DFT results

Q: What does r2SCAN with HSE06 band edges give for the V<sub>N</sub> defect in cubic K<sub>3</sub>P<sub>6</sub>N<sub>11</sub> (space group P4<sub>1</sub>32, cubic) (site 12d at 0.12 0.2 0.45) (remark: further charges may be stable)?
A: The trap level E<sub>t</sub> − E<sub>v</sub> (-2/-3) is 4.45 eV and the trap depth E<sub>c</sub> − E<sub>t</sub> (-2/-3) is 0.95 eV.